Calculations on Hg2CdS3 in C2 with r²SCAN yield a formation energy with respect to competing phases of 25 meV/atom. With r2SCAN+rVV10, we obtain for BeBiCl₅ in C2/c a formation energy with respect to competing phases of 27 meV/atom. Calculations on Li₂B₃H₁₁ in P1 with PBE yield a formation energy with respect to competing phases of 38 meV/atom. Calculations on CoAg₂Se₂ in Ibam with r²SCAN yield a formation energy with respect to competing phases of 63 meV/atom and a N(EF) of 0.02 per eV per atom.